Computed values

crystal & symmetry & theory & La 5d partial density of states at the Fermi level per eV per La atom & La 4f partial density of states at the Fermi level per eV per La atom & Ir 5d partial density of states at the Fermi level per eV per Ir atom & Sb 5s partial density of states at the Fermi level per eV per Sb atom & Sb 5p partial density of states at the Fermi level per eV per Sb atom \\
\hline
IrLaSb & I4$_{1}$md & r²SCAN+rVV10 & 0.30 & 0.074 & 0.48 & 0.026 & 0.35 \\